{"formula": "AlB2-type tantalum diboride", "xc": "LAK", "D(E) averaged from about 0.4 eV below to about 0.4 eV above EF [states/eV per atom]": 0.333}
{"formula": "chalcopyrite CuInSe2", "sg": "I-42d", "case": "Sb substituting for Se, 1 in 16", "xc": "PBEsol", "calculated occupied-unoccupied gap [eV]": 0.000}